Sr2GeSe4 (space group Ama2), Sr vacancy, site 4b at 0.25 0.19 0.45 | r2SCAN+rVV10 with HSE06 band edges (remark: further charges may be stable) | number of unpaired electrons per defect of charge +2: 0.00 | number of unpaired electrons per defect of charge 0: 0.00 | number of unpaired electrons per defect of charge -1: 1 | number of unpaired electrons per defect of charge -2: 0.00
orthorhombic Nb<sub>2</sub>PS<sub>10</sub> (space group P2<sub>1</sub>2<sub>1</sub>2), v<sub>Nb</sub>, 4c (0.21, 0.75, 0.43) | r2SCAN+rVV10 with HSE06 band edges (remark: further charges may be stable) | number of unpaired electrons per defect of charge 0: 1 | number of unpaired electrons per defect of charge -1: 2 | number of unpaired electrons per defect of charge -2: 1
Cd3TeS2 (space group Fdd2), N on Te's site | r2SCAN+rVV10 with HSE06 band edges (remark: further charges may be stable) | number of unpaired electrons per defect of charge 0: 1 | number of unpaired electrons per defect of charge -1: 0.00
hexagonal ordered W<sub>0.5</sub>Mo<sub>0.5</sub>Se<sub>2</sub> (space group P-6m2), Se<sub>W</sub> | r2SCAN+rVV10 with HSE06 band edges (remark: further charges may be stable) | number of unpaired electrons per defect of charge 0: 0.00 | number of unpaired electrons per defect of charge -1: 1